First-principles data

According to LDA, substitutional Zr in bcc lithium (1 in every 54 substituted) (remark: doubtful: it includes the strain energy of another functional's geometry) has a substitution energy of 2.00 eV.
At the LDA level, Ge incorporated on the Al sublattice (site 3 of 3) in Tl3Al3Se5Te (Cm) (1 in every 9 substituted) (remark: doubtful: it includes the strain energy of another functional's geometry) shows a substitution energy of 1.58 eV.
According to r²SCAN, vanadium incorporated on the W sublattice in HfWO4 (Cmmm) (1 in every 4 substituted) (remark: doubtful: it includes the strain energy of another functional's geometry) has a substitution energy of -2.70 eV.
At the MACE-MPA-0 (machine-learned potential) level, Se incorporated on the As sublattice (next to 3 Al and 1 Ga) in Ga2AlAs3 (P3m1) (1 in every 12 substituted) shows a substitution energy of -0.21 eV.
At the GGA-PBEsol level, Sn incorporated on the Si sublattice (site 1 of 2) in 6R-calcium disilicide (1 in every 16 substituted) shows a substitution energy of 0.54 eV.
According to GGA-PBE, P incorporated on the C sublattice (site 5 of 5) in Sn2Si3C5 (P3m1) (1 in every 15 substituted) has a substitution energy of 0.82 eV.
According to GGA-PBEsol, Bi incorporated on the Sn sublattice in HfSnPtSe6 (P3m1) (1 in every 4 substituted) (remark: doubtful: it includes the strain energy of another functional's geometry) has a substitution energy of 0.85 eV.
According to r²SCAN, As incorporated on the P sublattice in KH2PO3Te (Cm) (1 in every 4 substituted) (remark: doubtful) has a substitution energy of 2.57 eV.
According to optB88-vdW, As incorporated on the N sublattice (site 4 of 4) in AlInN2 (Cm) (1 in every 16 substituted) (remark: doubtful: it includes the strain energy of another functional's geometry) has a substitution energy of 2.97 eV.
According to SevenNet-l3i5 (machine-learned potential), F incorporated on the O sublattice in zinc oxide (P42/mnm) (1 in every 16 substituted) has a substitution energy of -0.29 eV.
According to GGA-PBE, Zn substituting for B in calcite-type ScBO3 (R-3c) (1 in 8) has a substitution energy of 5.77 eV.
According to r²SCAN, Mo incorporated on the Ti sublattice in Hf2TiC3 (P2/m) (1 in every 4 substituted) has a substitution energy of 1.72 eV.